With r²SCAN, we obtain for FeNb (space group Pm-3m) a magnetic moment of 0.55 Bohr magnetons per atom.

With r2SCANh, we obtain for LuO4Ta (space group P4/nbm) a theoretical VBM–CBM gap of 2.94 eV.

With HSE, we obtain for Bi2BrO4Sm (space group P4/mmm) (remark: 4f levels left out) a theoretical minimum vertical gap between the valence and conduction bands of 2.78 eV.

With GGA-PBE, we obtain for GaInO3 (space group Pnma) (NM calculation) an E_f of -1.61 eV atom⁻¹.

Calculations on CsHO4Se (space group P21/c) with r2SCAN+rVV10 yield a mass density of 3.92 g/cm^3, an energy above the convex hull of competing phases of -12 meV atom⁻¹ and a cohesive energy per atom of 3.70 eV atom⁻¹.

With r²SCAN, we obtain for CsF12Fe3Mn (space group R3m) a mass density of 3.38 g/cm^3, an energy above the convex hull of competing phases of -2 meV atom⁻¹ and a cohesive energy per atom of 4.44 eV atom⁻¹.

With r²SCAN, we obtain for K2CoMnO4 (space group C2221) a maximum local magnetic moment of 3.05 μB, a Js of 0.00 T, a magnitude of the spin polarization at the Fermi level of 100 % and an E(lowest non-FM order) − E(FM) of -220 meV per magnetic atom.

With HSE, we obtain for AgBS3 (space group P21/c) a theoretical minimum vertical gap between the valence and conduction bands of 2.52 eV.

With r²SCAN, we obtain for AsMn (space group P6/mmm) a magnetic moment of 0.49 Bohr magnetons per atom. Experiment gives AsMn (NiAs type, P63/mmc) a saturation moment per atom of 1.7 μB (0 K).

Calculations on LiMn2AgAs2 (space group P4222) with r²SCAN yield a mass density of 5.51 g/cm^3, an energy above the convex hull of competing phases of 42 meV atom⁻¹ and a cohesive energy per atom of 3.21 eV atom⁻¹.

With r2SCAN+rVV10, we obtain for Br6Cs2NaTl (space group Fm-3m) a mass density of 4.65 g/cm^3, an energy above the convex hull of competing phases of 9 meV atom⁻¹ and a cohesive energy per atom of 2.86 eV atom⁻¹.

With GGA-PBE, we obtain for FSSm (space group P4/nmm) (remark: 4f moments left out) a magnetic moment of 0.00 Bohr magnetons per atom.